DFT-r2SCAN gives Cu3FeS4 in #215 a bulk modulus B0 of 44 GPa. In the lab, HgSe (F-43m) shows a bulk modulus of 51.7 GPa (zincblende). vdW-DF3-opt2 gives zincblende HgSe a bulk modulus B0 of 47 GPa. EAM (force field) predicts that MoWPt4Pd4 in P2/m (1 + 1 superlattice) has a bulk modulus B0 of 217 GPa. PET-OMat-S (machine-learned potential) gives HfZrNi2Cu2Al2 in #164 (periodic 2/2 multilayer) a bulk modulus B0 of 135 GPa.